crystal, space group, system, functional, remark, result
cubic Cu, "Fm-3m, cubic", "free-standing [100] NW (diameter 1.68 nm), 69 atoms per repeat", RPBE on rescaled r2SCAN geometries, not checked against measurements, E − E_bulk per atom at 0 K 0.240 eV atom⁻¹; (E − E_bulk)/A at 0 K (A the nominal surface area) 1.34 J m-2
clean (0001) facet of Ru, -, "reaction Ru(tmm)(CO)3 → Ru(tmm)(CO)3* (between the inhibitors; Ru(tmm)(CO)3 = tricarbonyl(trimethylenemethane)ruthenium) at a full inhibitor layer of ethanol (bound by EtOH → C2H5O* + ½ H2; 5.7 per nm²), less one molecule per cell,, 1.57 nm² cell", r2SCAN+rVV10, "not checked against measurements; the inhibitors move aside, over an unknown barrier", energy change of reaction from isolated reactants to adsorbed products -2.08 eV
CH3CH(O)CHN(CH2)CH2* → CH3CHCHN(CH2)CH2* + O* on the Si-terminated NiSi2(111) surface, -, -, rev-vdW-DF2, this method missed its lab check, transition-state energy relative to the adsorbed reactant 1.05 eV
"orthorhombic antipolar HfO2 (space group No. 61, Pbca) containing calcium on 9.38% of its cation sites and charge-balancing oxygen vacancies on 4.69% of its O sites", -, "stress-free, one quasi-random Hf29Ca3O61 cell", PBEsol, not checked against measurements; the polar phase is strongly distorted; a more distorted form of the stress-free polar phase is lower, energy referenced to the polar Pca21 structure -12.5 meV per formula unit
cubic Al, "Fm-3m, cubic", "{100}-microfaceted close-packed step (A step) on the (111) surface, unreconstructed, one layer high, from the vicinal (112) surface with terraces 6.6 Å wide, for the Al atom with 10 neighbours within 3.41 Å", PBEsol, -, atomic shift from the bulk-truncated position perpendicular to the vicinal plane (positive toward the vacuum) 0.12 Å; average relative bond-length change Δd/d_bulk 0.7 %
beta-Ga2O3, C2/m, "Ni migration by the interstitial mechanism, path: the lowest for long-range travel along one line, charge +1", HSE06, not checked against measurements, activation barrier for hopping 0.09 eV
w-Ga0.75Sc0.25N:In with In at 4.17% of cation sites, -, "stress-free, one quasi-random Ga34Sc12In2N48 cell, lowest unconstrained path found for polarization reversal in 48 formula units", PBEsol, not checked against measurements, polarization reversal barrier 85.8 meV per formula unit
Sn substitutional at the Ga site of freestanding single-layer GaTe, -, -, HSE06, not checked against measurements, formation energy when neutral (from α-Sn and solid Ga) 1.51 eV
AlN(10-10) slab whose top Al atoms each carry one NH2 and whose top N atoms each carry one H, -, "reaction N-AlMe2* + H → N-AlMe(CH2)* + H2 (hydrogen abstraction by a radical; following N-H* + AlMe3 → N-AlMe2* + CH4; the grafted Al is bonded to one N and one NH2 of the surface), 0.93 nm² cell", r2SCAN+rVV10, -, "E_HOMO − E_vac of the slab after the reaction step with any gaseous product removed -5.35 eV; slab LUMO energy relative to vacuum after the reaction step (any gaseous product removed) -2.52 eV; outward dipole of the supercell after the reaction and removal of any gaseous by-product, minus that of the pre-reaction surface 0.01 e Å"
gas-phase dissociative electron attachment e⁻ + Zr(NCO)(OMe)3 → Zr(NCO)(OMe)2 + OCH3⁻, -, -, r2SCAN-D4//ωB97X-D3(BJ), not checked against measurements, reaction threshold energy from thermochemistry at 0 K 3.30 eV
reduced-density amorphous InGaZnO4 (ρ = 4.75 g cm⁻³), -, "In atom (bonded to 5 O at 2.06 to 2.33 Å), defect-free, quenched sample 5", r2SCAN with semicore states, "such values missed their lab check, which had only other elements; a learned potential made the glass; the sign means little, as η is near 1", ¹¹⁵In quadrupolar coupling constant C_Q -170 MHz
gas-phase reaction Ge(CH2SiMe3)Cl3 → GeCl3 + CH2SiMe3, -, -, a collision-limit estimate on CCSD(T)//PBE0-D3(BJ), not checked against measurements, log₁₀ of the upper-bound high-pressure-limit rate coefficient in s⁻¹ at 200 °C -17.4; log₁₀ of the upper-bound high-pressure-limit rate coefficient in s⁻¹ at 300 °C -10.8; log₁₀ of the upper-bound high-pressure-limit rate coefficient in s⁻¹ at 400 °C -6.1